DFT results

Within r²SCAN-D4//ωB97X-D3(BJ), the gas-phase dissociative electron attachment e⁻ + Sn(NEtMe) → Sn + NEtMe⁻ (remark: not checked against measurements; an atom's spin-orbit lowering may be too small) is found to have a thermochemical threshold at 0 K of 1.90 eV.

ion-pair production in the gas phase (e + SnF2Br → SnFBr⁺ + F⁻ + e) was studied in PBE0-D3(BJ)//ωB97X-D3(BJ) (remark: not checked against measurements), where its thermochemical threshold at 0 K equals 9.58 eV.

the process PH(SiH3)(g) + e⁻ → P(SiH3)(g) + H⁺(g) + 2e⁻ was studied in ωB97M-V//ωB97X-D3(BJ) (remark: not checked against measurements), where its thermochemical threshold at 0 K equals 16.72 eV.

Within ωB97M-V//ωB97X-D3(BJ), neutral loss of O2CH on electron ionization of gaseous HfCl3(O2CH) (products: HfCl3⁺ + O2CH + 2 e⁻) (remark: not checked against measurements) is found to have a thermochemical threshold at 0 K of 13.46 eV.

the gas-phase dissociative ionization e⁻ + GeCl3(NHtBu) → GeCl3⁺ + NHtBu + 2 e⁻ was studied in ωB97M-V//ωB97X-D3(BJ) (remark: not checked against measurements), where its thermochemical threshold at 0 K equals 11.86 eV.

neutral loss of NH2 on electron ionization of gaseous CrO2(NH2)2 (products: CrO2(NH2)⁺ + NH2 + 2 e⁻) was studied in r²SCAN-D4//ωB97X-D3(BJ) (remark: not checked against measurements; a structure keeps a stray imaginary mode), where its thermochemical threshold at 0 K equals 12.27 eV.

Br atom loss on electron ionization of gas-phase SnH2Br (giving the loosely bound complex SnH2⁺ and 2e⁻) was studied in B2GP-PLYP-D3(BJ)//ωB97X-D3(BJ) (remark: not checked against measurements), where its thermochemical threshold at 0 K equals 9.93 eV.

Within CCSD(T)//ωB97X-D3(BJ), the process RhCl2(NH2)(g) + e⁻ → RhCl(NH2)(g) + Cl⁺(g) + 2e⁻ (remark: not checked against measurements; some of this molecule's thresholds have a large triples correction; a ground state's spin is unsure) is found to have a thermochemical threshold at 0 K of 15.84 eV.

the gas-phase dissociative ionization e⁻ + 4-FC6H4NH2 → C6H6N (SMILES Nc1cc[c]cc1) + F⁺ + 2 e⁻ (parent molecule: 4-fluoroaniline) was studied in PBE0-D3(BJ)//ωB97X-D3(BJ), where its thermochemical threshold at 0 K equals 22.79 eV.

e + Cu(O2CH) → Cu+ + O2CH- + e (ion-pair production, gas phase) was studied in B2GP-PLYP-D3(BJ)//ωB97X-D3(BJ) (remark: not checked against measurements), where its thermochemical threshold at 0 K equals 7.92 eV.

Within r²SCAN-D4//ωB97X-D3(BJ), the gas-phase ion-pair formation e⁻ + SnMeF → SnF⁺ + CH3⁻ + e⁻ (remark: not checked against measurements) is found to have a thermochemical threshold at 0 K of 9.70 eV.

Within CCSD(T)//ωB97X-D3(BJ), dissociative electron ionisation of an isolated SiS molecule into Si⁺, neutral S and 2 outgoing electrons (remark: not checked against measurements) is found to have a thermochemical threshold at 0 K of 14.32 eV.

Within ωB97M-V//ωB97X-D3(BJ), the gas-phase dissociative electron attachment e⁻ + LaCl3(OMe2) → LaCl2(OMe2)⁻ + Cl (remark: not checked against measurements) is found to have a thermochemical threshold at 0 K of 4.99 eV.

Within B2GP-PLYP-D3(BJ)//ωB97X-D3(BJ), the gas-phase dissociative ionization e⁻ + ZnCl(acac) → ZnCl + acac⁺ (rearranged) + 2 e⁻ (acac: acetylacetonato) (remark: not checked against measurements) is found to have a thermochemical threshold at 0 K of 12.57 eV.

Within PBE0-D3(BJ)//ωB97X-D3(BJ), dissociative electron capture by gaseous SbHBr to give SbH + Br⁻ (remark: not checked against measurements) is found to have a thermochemical threshold at 0 K of -0.57 eV.

the gas-phase dissociative ionization e⁻ + FeCpEt(CO) → FeEt(CO)⁺ (rearranged) + Cp + 2 e⁻ was studied in ωB97M-V//ωB97X-D3(BJ) (remark: not checked against measurements; a ground state's spin is unsure; spin-contaminated), where its thermochemical threshold at 0 K equals 10.10 eV.

dissociative electron capture by gaseous BrO2 to give BrO + O⁻ was studied in ωB97M-V//ωB97X-D3(BJ) (remark: not checked against measurements), where its thermochemical threshold at 0 K equals 0.43 eV.

the gas-phase ion-pair formation e⁻ + Ru(allyl)Br(CO)3 → RuBr(CO)3⁻ + allyl⁺ + e⁻ was studied in PBE0-D3(BJ)//ωB97X-D3(BJ) (remark: not checked against measurements), where its thermochemical threshold at 0 K equals 7.86 eV.

Within B2GP-PLYP-D3(BJ)//ωB97X-D3(BJ), the gas-phase dissociative ionization e⁻ + SiCl2(SH) → SiCl(SH) + Cl⁺ + 2 e⁻ (remark: not checked against measurements) is found to have a thermochemical threshold at 0 K of 15.70 eV.

ion-pair production in the gas phase (e + B(SiCl3)Cl2 → B(SiCl3)Cl⁺ + Cl⁻ + e) was studied in ωB97M-V//ωB97X-D3(BJ) (remark: not checked against measurements), where its thermochemical threshold at 0 K equals 8.71 eV.

Within r²SCAN-D4//ωB97X-D3(BJ), the gas-phase dissociative ionization e⁻ + Si(NH2)(OMe)2 → Si(NH2)(OMe)⁺ + OCH3 + 2 e⁻ (remark: not checked against measurements) is found to have a thermochemical threshold at 0 K of 10.92 eV.

Within ωB97M-V//ωB97X-D3(BJ), the gas-phase ion-pair formation e⁻ + CHFClBr → CHClBr⁺ + F⁻ + e⁻ (remark: not checked against measurements) is found to have a thermochemical threshold at 0 K of 9.43 eV.

Within ωB97M-V//ωB97X-D3(BJ), the gas-phase dissociative ionization e⁻ + Mo(C2Me2)(CO)4 → Mo(C2Me2)(CO)3 + CO⁺ + 2 e⁻ (C2Me2: 2-butyne) (remark: not checked against measurements) is found to have a thermochemical threshold at 0 K of 15.81 eV.

the gas-phase dissociative ionization e⁻ + Ru(allyl)Cl(CO)2 → RuCl(CO)2 + allyl⁺ + 2 e⁻ was studied in ωB97M-V//ωB97X-D3(BJ) (remark: not checked against measurements), where its thermochemical threshold at 0 K equals 10.28 eV.

Within B2GP-PLYP-D3(BJ)//ωB97X-D3(BJ), the gas-phase dissociative ionization e⁻ + P(tBu)Cl2 → PCl2⁺ + tBu + 2 e⁻ (remark: not checked against measurements) is found to have a thermochemical threshold at 0 K of 11.33 eV.

Within ωB97M-V//ωB97X-D3(BJ), the gas-phase dissociative electron attachment e⁻ + AsCl2(SMe) → AsCl2⁻ + SMe (remark: not checked against measurements; a ground state's spin is unsure) is found to have a thermochemical threshold at 0 K of 0.69 eV.

the gas-phase dissociative electron attachment e⁻ + SH(NMe2) → S(NMe2)⁻ + H was studied in CCSD(T)//ωB97X-D3(BJ) (remark: not checked against measurements), where its thermochemical threshold at 0 K equals 1.71 eV.

the gas-phase dissociative ionization e⁻ + CoCl(OH) → Co(OH) + Cl⁺ + 2 e⁻ was studied in ωB97M-V//ωB97X-D3(BJ) (remark: not checked against measurements; spin-contaminated), where its thermochemical threshold at 0 K equals 17.43 eV.

Within ωB97M-V//ωB97X-D3(BJ), the gas-phase dissociative electron attachment e⁻ + ClO3F → ClO2F⁻ (much stretched) + O (remark: not checked against measurements) is found to have a thermochemical threshold at 0 K of -0.18 eV.

Within PBE0-D3(BJ)//ωB97X-D3(BJ), the gas-phase dissociative ionization e⁻ + CF3CH=CF2 → CF3CCF2⁺ (rearranged) + H + 2 e⁻ (parent molecule: 1,1,3,3,3-pentafluoropropene) is found to have a thermochemical threshold at 0 K of 12.52 eV.

Within r²SCAN-D4//ωB97X-D3(BJ), the gas-phase ion-pair formation e⁻ + HfMeF2 → HfMeF⁺ + F⁻ + e⁻ (remark: not checked against measurements) is found to have a thermochemical threshold at 0 K of 10.49 eV.

the WBr⁺ + O + 2e⁻ channel in electron ionization of gaseous WOBr was studied in CCSD(T)//ωB97X-D3(BJ) (remark: not checked against measurements; some of this molecule's thresholds have a large triples correction), where its thermochemical threshold at 0 K equals 15.39 eV.